Computed values

With PBE, we obtain for α-La₂S₃ a calculated band gap of 1.0 eV. In the lab, La2S3 (phase not stated) shows a band gap of 2.8 eV. With rev-vdW-DF2, we obtain for ZnSn₂Cl₆ in No. 146 a net magnetic moment of 0.0 μB per atom. Calculations on MgMnBrCl₃ in No. 9 with r2SCAN+U+rVV10 yield a net magnetic moment of 0.0 μB per atom. Calculations on HgCoF₈ in No. 12 with r2SCAN+U yield a largest atomic moment of 2.27 μB, a magnetisation of 0.25 T, a size of the spin polarisation at Fermi level of 87 % and a lead of parallel spins over the best other order of 2 meV per magnetic atom. With PBE, we obtain for MnRh₄Ga₃ in No. 229 a volume of 14 Å³ per atom. Calculations on TiNi₆B₃ in No. 186 with r2SCAN yield a formation energy of -0.3 eV per atom. Calculations on TaI₂Cl₂ in No. 71 with HSE06 yield a calculated least direct gap of 2.01 eV and a calculated band gap with spin-orbit coupling of 1.93 eV. Calculations on CsVO3 in Pbcm with r2SCAN+rVV10 yield a bulk modulus of 31 GPa. In the lab, it shows a bulk modulus of 62.9 GPa (single crystal, isothermal, linear P-V fit, single-crystal XRD). With derived from diffusion Monte Carlo on cohesion (with LDA's fixed nodes, against r2SCAN), we obtain for Ba2SbI in Fm-3m a lowering of the cohesive energy by diffusion Monte Carlo of 0.01 eV per atom. With r2SCAN+U, we obtain for Pb3FeO4(OH) in P63 a net magnetic moment of 0.0 μB per atom. With PBE, we obtain for Cs5MnOS3 in P-1 a net magnetic moment of 0.0 μB per atom. With r2SCAN, we obtain for KTl in No. 189 a net magnetic moment of 0.0 μB per atom.